DFT results

- Co₂PdPt in P4/mmm, no. 123: EAM (force field) (remark: without LO-TO splitting) top optical phonon 254 cm⁻¹
- Ir3Co4 in P-1: PBEsol (remark: without LO-TO splitting) top optical phonon 268 cm⁻¹
- AlBaInPd₂ in P4/nmm, no. 129: PBEsol (remark: without LO-TO splitting) top optical phonon 269 cm⁻¹
- CuGaV₂ in P2₁/m, no. 11: PBEsol (remark: without LO-TO splitting) top optical phonon 318 cm⁻¹